First-principles data

reaction Ir(C2H4)2(Cp)* → Ir(C2H4)2* + (Cp)* on Ir(111) precovered with 7.4 O per nm², surface cell area 1.61 nm²; optB88-vdW//rev-vdW-DF2 (remark: the same calculation in rev-vdW-DF2 missed its lab check on clean surfaces' barriers; the barrier may be far too high, as the path may not begin at the reactant's lowest pose; DFT didn't follow the whole path); activation barrier from the adsorbed reactant 1.52 eV
reaction Ru(chd)(CO)3* → Ru(chd)(CO)2* + CO* on Al-terminated RuAl(100) precovered with 22.3 Ru per nm², 1.61 nm² cell, chd: 1,3-cyclohexadiene; rev-vdW-DF2 (remark: this method missed its lab check on clean surfaces' barriers; the surface itself rearranges; the layer rearranges into a higher form than its reference, and a lower one may exist; an adsorbate's ring lies on the surface, and has nearly left its metal; it may split as it lands; the barrier may be too high, as the path starts above the reactants' lowest state; the search may have missed a lower arrangement of the layer); activation barrier from the adsorbed reactant 0.50 eV